Calculated properties

hybrid DFT (HSE06) run on Ga2Co2Ge (10-10) surface [P-3m1], film thickness 10.2 Å finished: density of states N(E) averaged over approximately E_F ± 0.2 eV = 0.493 states/eV per atom
DFT-PBEsol run on Ti3Sn [Cmcm], (110) surface, 10.0 Å film finished: density of states N(E) averaged over approximately E_F ± 0.2 eV = 1.349 states/eV per atom
hybrid DFT (HSE06) run on Mn3Ta2Hf, thin film exposing the (110) face, film thickness ~9 Å finished: density of states N(E) averaged over approximately E_F ± 0.2 eV = 0.342 states/eV per atom, spin polarization near the Fermi level = -47.22 %, highest spin moment of any atom = 3.510 μB
DFT-PBEsol run on Ni5ZrSc4 [P4/mmm] finished: density of states N(E) averaged over approximately E_F ± 0.2 eV = 0.807 states/eV per atom, modulus of rigidity (Hill average) = 47.88 GPa, Young's modulus (Voigt–Reuss–Hill average) = 126.6 GPa, stiffness matrix element C11 = 171.4 GPa, stiffness matrix element C12 = 90.96 GPa, stiffness matrix element C13 = 88.15 GPa
DFT-PBEsol run on MoTa7 [I4/mmm] finished: density of states N(E) averaged over approximately E_F ± 0.2 eV = 1.189 states/eV per atom, modulus of rigidity (Hill average) = 65.87 GPa, Young's modulus (Voigt–Reuss–Hill average) = 179.3 GPa, stiffness matrix element C11 = 308.3 GPa, stiffness matrix element C12 = 172.1 GPa, stiffness matrix element C13 = 166.9 GPa
DFT (r2SCAN) run on Ag2In3Sn2 [C2/m], (110) surface, 8.4 Å film (remark: doubtful) finished: density of states N(E) averaged over approximately E_F ± 0.2 eV = 0.357 states/eV per atom
DFT-PBEsol run on AgZr4 (110) surface [I4/m], film thickness 10.0 Å finished: density of states N(E) averaged over approximately E_F ± 0.2 eV = 1.454 states/eV per atom
DFT-PBEsol run on CoMg4 (001) surface [C2/c], film thickness 11.7 Å finished: density of states N(E) averaged over approximately E_F ± 0.2 eV = 0.588 states/eV per atom, spin polarization near the Fermi level = -18.51 %, highest spin moment of any atom = 0.985 μB
HSE12s run on SnSc5Te5 (100) surface [C2/m], film thickness 18.4 Å finished: density of states N(E) averaged over approximately E_F ± 0.2 eV = 0.358 states/eV per atom
rev-vdW-DF2 run on In5NP2Sb2 [R3m] finished: density of states N(E) averaged over approximately E_F ± 0.2 eV = 0.120 states/eV per atom
HISS run on RhMg2Sr (11-20) surface [R3m], film thickness 4.6 Å finished: density of states N(E) averaged over approximately E_F ± 0.2 eV = 0.417 states/eV per atom
DFT-PBEsol run on Bi2In8Au (100) surface [C2/m], film thickness 8.5 Å finished: density of states N(E) averaged over approximately E_F ± 0.2 eV = 0.527 states/eV per atom
DFT-PBEsol run on YPd2Au8 [C2/m], (100) surface, 14.4 Å film finished: density of states N(E) averaged over approximately E_F ± 0.2 eV = 0.387 states/eV per atom
HSE12s run on Zr2Zn3 [Fdd2], (100) surface, 9.3 Å film finished: density of states N(E) averaged over approximately E_F ± 0.2 eV = 0.978 states/eV per atom
DFT (r2SCAN) run on Ti2Ni [I4/mmm], (001) surface, 14.4 Å film finished: density of states N(E) averaged over approximately E_F ± 0.2 eV = 0.890 states/eV per atom, spin polarization near the Fermi level = 17.64 %, highest spin moment of any atom = 1.246 μB
DFT (r2SCAN) run on Al2PdPt2Zr3Mg (110) surface [Amm2], film thickness 6.9 Å finished: density of states N(E) averaged over approximately E_F ± 0.2 eV = 0.707 states/eV per atom